First-principles data

| crystal | space group | theory | remark | result | observed |
|---|---|---|---|---|---|
| Ca$_{2}$ZnMoN$_{4}$ | Pmn2$_{1}$ | DFT (r2SCAN) | elastically unstable | C44 52.0 GPa; C55 38.2 GPa; C66 -8.7 GPa | - |
| CsLi$_{3}$Pb$_{4}$Cl$_{12}$ | Im$\bar{3}$ | r²SCAN+rVV10 | - | minimum lithium–chlorine bond distance d$_{min}$ 2.50 Å; minimum lead–chlorine bond distance d$_{min}$ 2.87 Å; minimum cesium–chlorine bond distance d$_{min}$ 3.79 Å | - |
| TiFeGa$_{2}$ | P4/mmm | DFT (r2SCAN) | - | Ti 3d projected DOS at the Fermi level (states/eV per Ti atom) 0.50; Fe 3d projected DOS at the Fermi level (states/eV per Fe atom) 0.34; Ga 4s projected DOS at the Fermi level (states/eV per Ga atom) 0.008; Ga 4p projected DOS at the Fermi level (states/eV per Ga atom) 0.092 | - |
| Ta$_{3}$C$_{2}$As | P6$_{3}$/mmc | DFT (r2SCAN) | - | minimum tantalum–carbon bond distance d$_{min}$ 2.21 Å; minimum tantalum–arsenic bond distance d$_{min}$ 2.65 Å | - |
| NaBaP$_{3}$O$_{9}$·3H$_{2}$O | P$\bar{1}$ | DFT (r2SCAN) | - | modulus of rigidity 15.1 GPa; Young's modulus of elasticity 38.8 GPa; ν 0.29; crystallographic density D$_{x}$ 2.75 g/cm^3; K 28.6 GPa; universal elastic anisotropy index 0.84 | density = 2.771 g/cm³ (single crystal, X-ray density) |
| La2CoGa10 | I4/mmm | DFT (r2SCAN) | - | first-neighbor distance r(Ga–Ga) 2.45 Å; minimum cobalt–gallium bond distance d$_{min}$ 2.49 Å; minimum lanthanum–gallium bond distance d$_{min}$ 3.20 Å | - |
| Rb$_{2}$IrBrCl$_{5}$ | I4mm | r²SCAN+rVV10 | - | calculated band gap 0.00 eV | - |
| Ti$_{3}$V$_{3}$Au$_{2}$ | R32 | DFT (r2SCAN) | - | C11 261 GPa; C12 92.1 GPa; C13 86.9 GPa; C33 257 GPa; C44 89.1 GPa; C14 14.2 GPa | - |
| Cs3Tl2Cl9 | R-3c | r²SCAN+rVV10 | - | occupied Cl 3p band centre relative to the VBM -0.98 eV | - |
| Hf$_{2}$ZrPd$_{3}$ | P4/mmm | DFT (r2SCAN) | - | reflectivity at 450 nm 30 %; reflectivity at 550 nm 58 %; reflectivity at 633 nm 65 %; reflectivity at 650 nm 65 % | - |
| NaAc(CO$_{3}$)$_{2}$ | Pmc2$_{1}$ | DFT (r2SCAN) | - | 6d-projected electron count per Ac site in the occupied bands 1.0; occupied Ac 6d band centre relative to the VBM -3.84 eV; 5f-projected electron count per Ac site in the occupied bands 0.4; occupied Ac 5f band centre relative to the VBM -3.26 eV; 2p-projected electron count per C site in the occupied bands 1.4; occupied C 2p band centre relative to the VBM -5.86 eV | - |
| HgSnS | P3m1 | hybrid DFT (HSE06) | - | calculated minimum vertical gap between the valence and conduction bands 1.57 eV; calculated band gap in the presence of spin-orbit coupling 0.62 eV; calculated spin-orbit-corrected direct band-gap energy 1.43 eV | - |